First-principles data

optB88-vdW//rev-vdW-DF2 gives the reaction Ru(cyclo[CCHCHCHCH])(CH3)(CO)2* → Ru(CH3)(CO)2* + cyclo[CCHCHCHCH]* on Ru(0001) (remark: this method puts whole depositions too far uphill) a reaction energy (each species adsorbed separately) of 0.87 eV. DFT (r2SCAN) gives an O atom (bonded to 1 Ga and 3 Zn; 3.64 Å from the defect) at an O vacancy holding one H (charge +1; as H on metal; the missing O was bonded to 1 Ga and 2 Zn; nearest metals Zn at 2.1 Å, Ga at 2.2 Å, Zn at 2.5 Å, Zn at 3.3 Å and Ga at 3.8 Å) in low-density a-InGaZnO4 (ρ = 5.53 g/cm³) (remark: such values missed their lab check; a learned potential made the glass; includes a lasting rearrangement of the glass) a quadrupole coupling C_Q of ¹⁷O of 2.06 MHz and a field-gradient asymmetry η of 0.58.